{"formula": "InNiSn", "sg": "P4/nmm", "xc": "WC", "N(E) within ~0.2 eV of E_F [states/eV per atom]": 0.395}
{"formula": "Zn₂Ni₂Ca", "sg": "I4/mmm", "xc": "DFT-PBEsol", "N(E) within ~0.2 eV of E_F [states/eV per atom]": 0.472, "VRH shear modulus G [GPa]": 32.03, "isotropic Young's modulus in the Voigt–Reuss–Hill (VRH) scheme [GPa]": 86.17, "elastic tensor component C11 [GPa]": 128.1, "elastic tensor component C12 [GPa]": 56.47, "elastic tensor component C13 [GPa]": 84.50}
{"formula": "NiIrMnTa", "sg": "Pmmm", "xc": "r2SCAN-L", "N(E) within ~0.2 eV of E_F [states/eV per atom]": 0.595, "⟨v_F⟩ [10⁵ m/s]": 3.792, "electron spin polarization in an energy window around E_F [%]": -53.63, "largest local magnetic moment (spin contribution) [Bohr magnetons]": 2.801}
{"formula": "Al₂GaZr", "sg": "I4/mmm", "case": "at 10 GPa", "xc": "WC", "N(E) within ~0.2 eV of E_F [states/eV per atom]": 0.301, "⟨v_F⟩ [10⁵ m/s]": 6.710}
{"formula": "Pt₃Hf₂Ca", "sg": "P4/mmm", "xc": "SCAN", "N(E) within ~0.2 eV of E_F [states/eV per atom]": 0.532}
{"formula": "In₃PAs₂", "sg": "I4/mmm", "xc": "TM", "N(E) within ~0.2 eV of E_F [states/eV per atom]": 0.528}
{"formula": "VCuN₂", "sg": "R3̄m", "xc": "DFT (LDA)", "N(E) within ~0.2 eV of E_F [states/eV per atom]": 0.447, "⟨v_F⟩ [10⁵ m/s]": 2.330}
{"formula": "α-tin", "case": "+1% biaxial strain in the (111) plane", "xc": "mBEEF", "N(E) within ~0.2 eV of E_F [states/eV per atom]": 0.053, "strain-induced change in total energy [meV/atom]": 1.468, "mean in-plane stress (negative in compression) [GPa]": 0.815}
{"formula": "HfZrMo2Ge2", "sg": "I4mm", "xc": "DFT-PBEsol", "N(E) within ~0.2 eV of E_F [states/eV per atom]": 0.556, "VRH shear modulus G [GPa]": 47.27, "isotropic Young's modulus in the Voigt–Reuss–Hill (VRH) scheme [GPa]": 130.0, "elastic tensor component C11 [GPa]": 186.7, "elastic tensor component C12 [GPa]": 175.9, "elastic tensor component C13 [GPa]": 134.0}
{"formula": "NiSe2", "sg": "P-3m1", "xc": "r2SCAN+D3(BJ)", "N(E) within ~0.2 eV of E_F [states/eV per atom]": 0.436, "⟨v_F⟩ [10⁵ m/s]": 4.900}
{"formula": "IrTa", "sg": "Pnma", "xc": "HSE12s+SOC", "N(E) within ~0.2 eV of E_F [states/eV per atom]": 0.295}
{"formula": "InTi₃N", "sg": "Cmmm", "xc": "MVS", "N(E) within ~0.2 eV of E_F [states/eV per atom]": 0.686}
{"formula": "NiPdGe", "sg": "P4/nmm", "case": "+0.75% biaxial strain in the (110) plane", "xc": "DFT-r2SCAN", "N(E) within ~0.2 eV of E_F [states/eV per atom]": 0.167, "strain-induced change in total energy [meV/atom]": 1.492, "mean in-plane stress (negative in compression) [GPa]": 2.303}
{"formula": "Mo4Pt3Rh", "sg": "Cmm2", "xc": "DFT-PBEsol", "N(E) within ~0.2 eV of E_F [states/eV per atom]": 0.584, "VRH shear modulus G [GPa]": 168.5, "isotropic Young's modulus in the Voigt–Reuss–Hill (VRH) scheme [GPa]": 426.8, "Hill-averaged Poisson ratio": 0.267, "polycrystalline longitudinal elastic wave velocity v_l [km s⁻¹]": 5.914, "aggregate shear-wave velocity V_S [km s⁻¹]": 3.337}
{"formula": "WSi", "sg": "P2₁3", "case": "on the lattice of CrSi", "xc": "LAK", "N(E) within ~0.2 eV of E_F [states/eV per atom]": 0.441}
{"formula": "Ga₃PdSc₂", "sg": "P3m1", "xc": "OFR2", "N(E) within ~0.2 eV of E_F [states/eV per atom]": 0.555}